[PBEsol ΔSCF on r2SCAN+rVV10 geometries] α-cristobalite SiO2(101) surface with 4.9 single silanol groups per nm², surface O atom (bonded to Si, and to Si of the adsorbate; 0.4 Å below the adsorbate-free surface's top heavy atom) beside the adsorbed product of the step O-SiCl3* + NH3 → O-SiCl2(NH2)* + HCl (earlier: SiCl4 binds at O-H and loses Cl as HCl), areal coverage of 0.61 per square nanometer (remark: its lab check passed, but had no case like this; the product may have lower forms): core-level O 1s binding energy (from the vacuum level of the adsorbate-free surface, calibrated to one measured line) = 538.22 eV, core-level O 1s binding-energy shift (relative to the substrate's own line) = 0.27 eV
[r2SCAN ΔSCF on r2SCAN+rVV10 geometries] bare monoclinic HfO2(-111), O atom (in HO2; bonded to O, and to 2 Hf of the surface) of reacted H2O2 (split into HO2 (on Hf) and H (on O)), coverage 0.76 per nm² (remark: its lab check passed, but had no case like this; other products may be lower; less sure, as electrons probably drifted into a level that the hole pulls down): core-level O 1s binding energy (from the vacuum level of the adsorbate-free surface, calibrated to one measured line) = 537.36 eV, core-level O 1s binding-energy shift (relative to the substrate's own line) = 1.88 eV, final-state (screening) part of the O 1s shift (relative to the substrate's own line) = 0.53 eV